{"formula": "amorphous SiO2 with 4.1 OH per 100 Å² of surface", "case": "reaction O-H* + SiH3(NiPr2) → O-SiH3* + HNiPr2 (SiH3(NiPr2) = (diisopropylamino)silane), 1.45 nm² surface unit cell, gas-phase pressure of 10 Pa", "xc": "transition-state theory on HSE06-D3(BJ)//r²SCAN+rVV10", "remark": "r2SCAN+rVV10 missed its lab check on sticking probabilities; one patch of a glass that a learned potential made; the reference surface relaxed to a lower form; the slab has a lower form", "log10 of the site-normalized net reaction rate in s⁻¹ at 150 °C, with competing channels neglected": 4.3, "log10 of the site-normalized net reaction rate in s⁻¹ at 250 °C, with competing channels neglected": 4.1, "log10 of the site-normalized net reaction rate in s⁻¹ at 350 °C, with competing channels neglected": 3.4, "log10 of the site-normalized net reaction rate in s⁻¹ at 450 °C, with competing channels neglected": 2.6}
{"formula": "amorphous Si3N4 with 4.3 NH2 and 4.3 NH per nm²", "case": "reaction N-H* + HfCl4 → N-HfCl3* + HCl at a full inhibitor layer of CF3COOH (bound by CF3COOH + NH2* → C2O2F3* + NH3; 3.4 per nm²), 1.16 nm² cell, gas at 10 Pa", "xc": "transition-state theory on r²SCAN+rVV10", "remark": "not checked against measurements; from a constrained structure, not a true saddle; its edge-sharing tetrahedra may be unusually reactive; one patch of a glass that a learned potential made; the slab has a lower form; with estimated vibrations", "log10 of the site-normalized net reaction rate in s⁻¹ at 150 °C, with competing channels neglected": -4.8, "log10 of the site-normalized net reaction rate in s⁻¹ at 250 °C, with competing channels neglected": -4.2, "log10 of the site-normalized net reaction rate in s⁻¹ at 350 °C, with competing channels neglected": -3.8}
{"formula": "amorphous Al2O3 with 7.2 OH per 100 Å² of surface", "case": "reaction Mo(CO)6 → Mo(CO)5* + CO at a full inhibitor layer of ethanethiol (bound by EtSH + OH* → C2H5S* + H2O; 4.5 per nm²), less one molecule per cell,, 1.11 nm² surface unit cell, gas-phase pressure of 10 Pa", "xc": "transition-state theory on ωB97M-V//r²SCAN+rVV10", "remark": "not checked against measurements; one patch of a glass that a learned potential made; the slab has a lower form; with estimated vibrations", "log10 of the site-normalized net reaction rate in s⁻¹ at 150 °C, with competing channels neglected": -7.8, "log10 of the site-normalized net reaction rate in s⁻¹ at 250 °C, with competing channels neglected": -6.5, "log10 of the site-normalized net reaction rate in s⁻¹ at 350 °C, with competing channels neglected": -5.6}
{"formula": "amorphous HfO2 with 6.7 OH per 100 Å² of surface", "case": "reaction HfCl4 → HfCl3* + Cl* at a full inhibitor layer of butylamine (bound by BuNH2 + OH* → C4H10N* + H2O; 4.2 per nm²), less one molecule per cell,, 1.19 nm² surface unit cell, gas-phase pressure of 10 Pa", "xc": "transition-state theory on ωB97M-V//r²SCAN+rVV10", "remark": "not checked against measurements; an unconfirmed saddle; one patch of a glass that a learned potential made; the product can fall back, so it assumes a further step that takes 1 s; with estimated vibrations", "log10 of the site-normalized net reaction rate in s⁻¹ at 150 °C, with competing channels neglected": -4.2, "log10 of the site-normalized net reaction rate in s⁻¹ at 250 °C, with competing channels neglected": -3.4, "log10 of the site-normalized net reaction rate in s⁻¹ at 350 °C, with competing channels neglected": -2.9}